DFT results

Zr3N2 (R-3c), dilute Ag solute by r²SCAN -> N-site substitutional solution enthalpy of Ag 3.53 eV, solution energy of Ag on the N site at saturation 3.60 eV, misfit volume of substitutional silver on the nitrogen sublattice 21.7 Å³